Simulation summary

Compound; Case; measured; Functional; Density [g/cm³]; Mean distance to the nearest neighbour [Å]; Shortest distance from Pt to its first shell of neighbours [Å]; Longest distance from Pt to its first shell of neighbours [Å]; Strain normal to the (001) plane [%]
CaF2-type PtAl2; +2% biaxial strain parallel to (001); unstrained PtAl2 (Fm-3m): density 7.963 g/cm³ (X-ray); DFT-PBEsol; 7.937; 2.568; 2.568; 2.568; -2.265